First-principles data

paramontroseite VO2
functional: r2SCAN
density: 4.35 g/cm³
energy above competing phases: 68 meV/atom
cohesive energy: 6.02 eV/atom
states at Fermi level: 0.41 per eV per atom
observed: density = 4 g/cm³ (paramontroseite, orthorhombic); VO2 (P21/c): cohesive energy = 5.96 eV per atom (heats of formation)

ordered LiTe0.5S1.5 in P2_1/c, no. 14
functional: r2SCAN
density: 3.19 g/cm³
energy above competing phases: -42 meV/atom
cohesive energy: 3.18 eV/atom

Li2ZnSiTe4 in I-4, no. 82
functional: r2SCAN+rVV10
density: 4.45 g/cm³
energy above competing phases: 3 meV/atom
cohesive energy: 3.08 eV/atom

CsYTe3O8 in R-3, no. 148
functional: r2SCAN+rVV10
density: 5.50 g/cm³
energy above competing phases: -5 meV/atom
cohesive energy: 4.60 eV/atom

Be2TeSe in I-42d
functional: r2SCAN
density: 4.71 g/cm³
energy above competing phases: 28 meV/atom
cohesive energy: 3.77 eV/atom

Ag2HgSnSe2S2 in C2
functional: r2SCAN+rVV10
density: 6.08 g/cm³
energy above competing phases: 26 meV/atom
cohesive energy: 3.04 eV/atom

Li4Ni3Mn3O12 in P-1
functional: r2SCAN+U
density: 4.52 g/cm³
energy above competing phases: 46 meV/atom

BaZnOSe in P63mc
functional: r2SCAN+rVV10
density: 5.46 g/cm³
energy above competing phases: 38 meV/atom
cohesive energy: 4.36 eV/atom

Bi2FeGaO6 in P1, no. 1
functional: r2SCAN+U
density: 7.95 g/cm³
energy above competing phases: 20 meV/atom

Ti4PbC3 in R-3m, no. 166
functional: r2SCAN
density: 7.04 g/cm³
cohesive energy: 6.38 eV/atom
states at Fermi level: 0.416 per eV per atom

RbCu2S3 in Cmcm, no. 63
functional: r2SCAN
density: 3.90 g/cm³
energy above competing phases: 33 meV/atom
cohesive energy: 3.47 eV/atom
states at Fermi level: 0.39 per eV per atom

MoNi4As2 in P4_2/mnm, no. 136
functional: r2SCAN
density: 9.16 g/cm³
energy above competing phases: 103 meV/atom
cohesive energy: 4.41 eV/atom
states at Fermi level: 0.58 per eV per atom

hexagonal CaAl2O4
functional: r2SCAN
density: 2.94 g/cm³
energy above competing phases: 20 meV/atom
cohesive energy: 6.25 eV/atom
observed: CaAl2O4 (P21/c): density = 2.98 g/cm³

MnRh3 in Pm-3m, no. 221
functional: r2SCAN
density: 11.01 g/cm³
energy above competing phases: 6 meV/atom
cohesive energy: 5.11 eV/atom
states at Fermi level: 1.02 per eV per atom

MnFe3Si4 in R3
functional: r2SCAN
density: 6.25 g/cm³
energy above competing phases: 26 meV/atom
cohesive energy: 4.77 eV/atom
states at Fermi level: 0.53 per eV per atom

CaRh in Cmcm, no. 63
functional: r2SCAN
density: 5.78 g/cm³
energy above competing phases: 48 meV/atom
cohesive energy: 4.11 eV/atom
states at Fermi level: 0.47 per eV per atom

rock-salt BaSe in Fm-3m, no. 225
functional: r2SCAN+rVV10
density: 4.98 g/cm³
energy above competing phases: -340 meV/atom
cohesive energy: 4.86 eV/atom
observed: density = 5.02 g/cm³ (cubic, 298 K), cohesive energy = 191 kcal/mol (298 K)

ScB3O6 in C2, no. 5
functional: r2SCAN
density: 2.51 g/cm³
energy above competing phases: 42 meV/atom
cohesive energy: 6.84 eV/atom

AlSI in P2_1/m, no. 11
functional: r2SCAN
density: 3.15 g/cm³
energy above competing phases: 52 meV/atom
cohesive energy: 3.61 eV/atom

BaNiSn3 in I4mm, no. 107
functional: r2SCAN
density: 7.15 g/cm³
energy above competing phases: 10 meV/atom
cohesive energy: 3.79 eV/atom
states at Fermi level: 0.38 per eV per atom

CoNi2Sn4 in C2/m, no. 12
functional: r2SCAN
density: 8.76 g/cm³
energy above competing phases: 47 meV/atom
cohesive energy: 3.94 eV/atom
states at Fermi level: 0.50 per eV per atom

Ti3Mn2Ag in P4/mmm, no. 123
functional: revTPSS
density: 7.04 g/cm³
states at Fermi level: 0.63 per eV per atom

In3S in R-3m
functional: r2SCAN+rVV10
density: 6.35 g/cm³
energy above competing phases: 67 meV/atom
cohesive energy: 3.04 eV/atom
states at Fermi level: 0.33 per eV per atom

ordered PbTe0.75Se0.25 in P2/c, no. 13
functional: r2SCAN+rVV10
density: 8.16 g/cm³
energy above competing phases: 11 meV/atom
cohesive energy: 3.35 eV/atom

Li4Sr3Ge2N6 in C2/m, no. 12
functional: r2SCAN
density: 4.46 g/cm³
energy above competing phases: -14 meV/atom
cohesive energy: 3.94 eV/atom

Ta5B6 in Cmmm
functional: r2SCAN
density: 13.76 g/cm³
energy above competing phases: -1 meV/atom
cohesive energy: 7.84 eV/atom
states at Fermi level: 0.23 per eV per atom

Hf2CS MAX phase in P6_3/mmc, no. 194
functional: r2SCAN
density: 11.22 g/cm³
energy above competing phases: -46 meV/atom
cohesive energy: 7.36 eV/atom
states at Fermi level: 0.14 per eV per atom

GdCuO2 in R-3m, no. 166
functional: r2SCAN+U+rVV10
density: 6.60 g/cm³
energy above competing phases: 30 meV/atom

Er2S3 in Pnma, no. 62
functional: HSE06
density: 6.87 g/cm³
energy above competing phases: 31 meV/atom
observed: Er2S3 (monoclinic, P21/m): density = 6.21 g/cm³ (theoretical density)

NaTi2O4 in Pnma, no. 62
functional: r2SCAN
density: 4.16 g/cm³
energy above competing phases: -22 meV/atom
cohesive energy: 6.14 eV/atom
states at Fermi level: 0.28 per eV per atom

Mn2V3O8 in P6_3mc, no. 186
functional: r2SCAN
density: 4.72 g/cm³
energy above competing phases: 31 meV/atom
cohesive energy: 5.76 eV/atom

Ba(SCN)2 in C2/c, no. 15
functional: r2SCAN
density: 2.75 g/cm³
energy above competing phases: 135 meV/atom
cohesive energy: 5.27 eV/atom